Computed values

HfSn2S5Se (Cm)
functional: r2SCAN+D3(BJ)
m_e*: 0.82 m_0

V6WO12 (R-3), lattice fixed to that of In6WO12
functional: hybrid DFT (HSE06)
theoretical band gap: 2.5 eV

Cs2PdSe2 (Immm)
functional: mBEEF
theoretical band gap: 1.4 eV

LiYOSe (R3m)
functional: r2SCAN+D3(BJ)
average volume per atom: 17 A^3/atom

ordered MgSe0.5Te0.5 (I-42d)
functional: DFT (r2SCAN)
lattice parameter along the a axis: 6.203 Å
lattice parameter c: 12.35 Å
mass density: 3.565 g/cm^3
average nearest-neighbor distance: 2.637 Å

YCuOTe (P4/nmm)
functional: vdW-DF2
frequency of the lowest Γ-point optical mode (negative values denote imaginary frequencies): 35.80 cm⁻¹

Ba2HfO4 (I4/mmm)
functional: PET-MAD-S 1.6 (machine-learned potential)
isotropic average of the lattice thermal conductivity tensor at 300 K: 4.662 W/(m K)
average lattice thermal conductivity of the isotopically pure crystal at 300 K: 4.676 W/(m K)

Zr2Ti3VO2 (Imm2)
functional: MGGAC
theoretical band gap: 0.0 eV